Task: estimate the GGA-PBE result for HfZrPtP (space group P21/m).
Answer: mean distance between the platinum site and the 2 closest atoms 2.529 Å